Calculated properties

## adsorbate-free Si(100) with tilted dimers in a p(2×2) arrangement, band of the C-H stretch of CH3 bonded to N (one mode per cell) at the reacting site after the step Hf(NEtMe)4 → Hf(NEtMe)3* + NEtMe*, simulation cell of 1.2 nm²
r2SCAN+rVV10 results
remark: the product may have lower forms
wave number (harmonic): 2990 1/cm
band position with Morse anharmonic correction: 2857 1/cm
harmonic frequency of the deuterated isotopologue (D replacing H): 2211 1/cm